Calculated properties

[r²SCAN+U] Fe2Na4O12P3 (No. 167) (remark: has imaginary modes; without LO-TO splitting): highest-frequency Γ mode without LO–TO splitting = 1067 cm^-1